CaLaPd2As2 in P-3m1, no. 164, under uniaxial strain of +2.4% in the [11-20] direction by PET-OMat-S (machine-learned potential) => energy difference ΔE with respect to the unstrained lattice 3.314 meV/atom, longitudinal stress in uniaxial tension (+) or compression (−) 2.070 GPa
zincblende boron monoarsenide, uniaxially strained by +3% along [001], zero transverse strain by GFN1-xTB (tight binding) => energy difference ΔE with respect to the unstrained lattice 10.34 meV/atom, longitudinal stress in uniaxial tension (+) or compression (−) 8.320 GPa